{"compound": "La8Al2Ge", "space_group": "C2/m", "method": "r²SCAN", "separation of the closest pair of atoms [angstrom]": 3.060}
{"compound": "6H-ZnS", "space_group": "P63mc", "system": "Ge substituting for S (site 1 of 3), 1 in 24", "method": "GGA-PBEsol", "energy of substitution [eV]": 4.03}
{"compound": "ordered Hf0.375Ti0.625N", "space_group": "R-3m", "method": "MS1", "N(E) within ~0.4 eV of EF [states/eV per atom]": 0.371}
{"compound": "IrAu5", "space_group": "P-1", "method": "DFT-LDA", "remark": "doubtful", "largest local magnetic moment (spin contribution) [μB]": 0.000}
{"compound": "Zr4N", "system": "(110)-oriented film, around 11 angstroms thick, outermost zirconium swapped out for tin", "method": "GGA-PBEsol", "mean nearest-neighbour (NN) spacing [angstrom]": 2.281, "distance between the outermost atomic planes [angstrom]": 9.981, "nearest-neighbour separation between a substitutional atom and the host film [angstrom]": 2.930}
{"compound": "Pd2Si (dipalladium silicide)", "space_group": "P31m", "system": "Ga substitutional on Si (Ga_Si) (site 2 of 2), 1/9 substitution", "method": "r²SCAN", "N(E) within ~0.4 eV of EF [states/eV per atom]": 0.245}
{"compound": "Mg15Bi", "space_group": "P-6m2", "system": "neutral N interstitial defect (N_i), supercell size: 32 atoms, chemical potential limit: Bi-rich", "method": "PET-OMat-S (machine-learned potential)", "defect formation energy [eV]": -1.50}
{"compound": "LuAuIn", "space_group": "P-62m", "system": "(10-10) surface, 20.0 Å film", "method": "vdW-DF2", "electron work function [eV]": 4.13}
{"compound": "Li6AgPdGa4Al6", "space_group": "P-62m", "method": "AM05", "remark": "doubtful: it includes the strain energy of another functional's geometry", "enthalpy of mixing ΔH_mix from the P-62m end members Li3PdGa2Al3 and Li3AgGa2Al3 [meV atom⁻¹]": 0.295}
{"compound": "Sc4Rh5In", "space_group": "P4/mmm", "method": "MACE-MPA-0 (machine-learned potential)", "V/N [A^3/atom]": 16.8}
{"compound": "W2IrRh", "space_group": "P4/mmm", "system": "(110) surface, 7.7 Å film", "method": "GGA-PBEsol", "surface energy γ [J m-2]": 3.64}
{"compound": "BeCd3S4", "space_group": "I-42m", "system": "(100) surface, 5.6 Å film", "method": "r²SCAN", "surface energy γ [J m-2]": 1.16}
{"compound": "Ti4Fe2Ir4Pd2Zn3Ga", "space_group": "Fmm2", "method": "HSE", "N(E) within ~0.4 eV of EF [states/eV per atom]": 0.195}
{"compound": "InMn2GaO6", "space_group": "R3", "method": "HISS", "calculated HOMO-LUMO energy gap ΔEHL [eV]": 1.948, "largest local magnetic moment (spin contribution) [μB]": 4.308}
{"compound": "WC-type tungsten mononitride", "system": "Ru substitutional on W (Ru_W), 1/18 substitution", "method": "optB88-vdW", "N(E) within ~0.4 eV of EF [states/eV per atom]": 0.460}
{"compound": "Ni6CuAgSnPb11", "space_group": "Pm", "method": "HSE", "N(E) within ~0.4 eV of EF [states/eV per atom]": 0.397, "enthalpy of mixing ΔH_mix from the Pm end members Ni6Cu2SnPb11 and Ni6Ag2SnPb11 [meV atom⁻¹]": 2.445}
{"compound": "Sc4Te3Se", "space_group": "Pm-3m", "method": "r²SCAN", "D_calc [g/cm³]": 5.455, "mean nearest-neighbour (NN) spacing [angstrom]": 2.901, "a-axis length [angstrom]": 5.802, "avg. distance from Se to its 6 NNs [angstrom]": 2.901, "avg. distance from Te to its 6 NNs [angstrom]": 2.901}
{"compound": "SrRu2IrGa4", "space_group": "R-3m", "method": "DFT-LDA", "N(E) within ~0.4 eV of EF [states/eV per atom]": 0.532}
{"compound": "TiWNi2Si2", "space_group": "P21/m", "system": "Mn substituting for Ni (site 2 of 2), 1 in 8", "method": "GGA-PBEsol", "energy of substitution [eV]": 0.26}
{"compound": "Zr2WTi2C5", "space_group": "R3m", "system": "P substitutional on C (P_C) (next to 3 Ti and 3 W), 1/20 substitution", "method": "MACE-MPA-0 (machine-learned potential)", "energy of substitution [eV]": 0.05}
{"compound": "Sr2TaN3(001)", "space_group": "C2/c", "system": "film thickness 18.7 Å", "method": "HSE", "calculated band gap Eg [eV]": 2.77}
{"compound": "Nb2W3Mo2", "space_group": "R-3m", "system": "neutral W vacancy (V_W) (next to 1 Mo, 3 Nb and 4 W), supercell size: 28 atoms, reference: pure elements", "method": "r²SCAN-L", "remark": "doubtful: it includes the strain energy of another functional's geometry", "defect formation energy [eV]": 3.99}
{"compound": "IrCoGa2", "space_group": "Fm-3m", "system": "neutral antisite Ir on the Co sublattice (Ir_Co), 32-atom simulation cell", "method": "PBEsol+DMFT", "largest long-lived d-shell local moment in the paramagnetic state [μB]": 0.407, "max. instantaneous d moment [μB]": 1.429}
{"compound": "tetragonal silver indium diselenide(110)", "system": "film thickness 8.6 Å", "method": "r²SCAN", "conduction band minimum below the vacuum level [eV]": 4.46}
{"compound": "CaAg2In", "system": "(10-10)-oriented film, ~8 Å thick, indexed on the ordered crystal's axes, outermost Ag replaced by Zn", "method": "GGA-PBEsol", "electron work function [eV]": 3.39}
{"compound": "HfZr2TiN4(11-20)", "space_group": "P3m1", "system": "film thickness 4.6 Å", "method": "r²SCAN", "mean nearest-neighbour (NN) spacing [angstrom]": 2.061, "film thickness (nucleus to nucleus) [angstrom]": 3.045, "separation of the closest pair of atoms [angstrom]": 1.924}
{"compound": "CsNaMg2Sb2", "space_group": "P4mm", "method": "HSE", "calculated largest energy gap near the Fermi level [eV]": 1.412, "calculated HOMO-LUMO energy gap ΔEHL [eV]": 1.412}
{"compound": "KVS2O8", "space_group": "C2/m", "method": "HSE", "calculated HOMO-LUMO energy gap ΔEHL [eV]": 2.823, "largest local magnetic moment (spin contribution) [μB]": 1.866}
{"compound": "Al8As3PSb4", "space_group": "R-3m", "method": "GGA-PBEsol", "N(E) within ~0.4 eV of EF [states/eV per atom]": 0.355, "enthalpy of mixing ΔH_mix from the R-3m end members Al2AsSb and Al2PSb [meV atom⁻¹]": 3.135}
{"compound": "PdCrO4(110)", "space_group": "I41md", "system": "film thickness 4.5 Å", "method": "PBEsol+DMFT", "calculated band gap Eg [eV]": 0.79}
{"compound": "U4Ir4TlIn", "space_group": "P4/m", "method": "HSE", "N(E) within ~0.4 eV of EF [states/eV per atom]": 0.597, "spin polarisation of the electronic states near the Fermi level [%]": 20.61, "largest local magnetic moment (spin contribution) [μB]": 1.886}
{"compound": "AuIn", "space_group": "Cmcm", "expt.": "AuIn (phase not stated): band gap = 0 eV (a metal, no gap)", "method": "HSE", "calculated band gap Eg [eV]": 0.00}